First-principles data

Formula, Symmetry, Case, Theory, Remark, Theoretical minimum direct band gap [eV], measured
γ-cuprous bromide, "F-43m, cubic", "(001) biaxial strain, ε = +2%", HSE06, -, 1.249, "unstrained CuBr (zinc blende, F-43m): band gap 3.05 eV (298 K)"
K2Sn2Se5, "C2/c, monoclinic", "+2% (010) biaxial strain, out-of-plane dimension fixed", PBE0@PBE, -, 2.425, -
Cd5Zn3S8, "Cm, monoclinic", -, HSE06@PBE, -, 2.155, -
CdZnAl4O8, Cm, -, r²SCAN+D3(BJ), -, 2.551, -
HfSnS4, -, "sheet, on the lattice of TiSnS4", WC, doubtful: the gap is so narrow that the bands may be crossed or inverted, 1.006, -
4H-carborundum, -, -1.6% strain applied along the [0001] axis, PBEsol, -, 3.288, "unstrained SiC (cubic, F-43m): smallest direct gap 6.0 eV (300 K)"
Y2Sc3AlN6, "C2/m, monoclinic", -, WC, doubtful: the gap is so narrow that the bands may be crossed or inverted, 1.016, -
MgCu2O4, I41/a, at 1.5 GPa, revPBE+D3(BJ), -, 0.671, -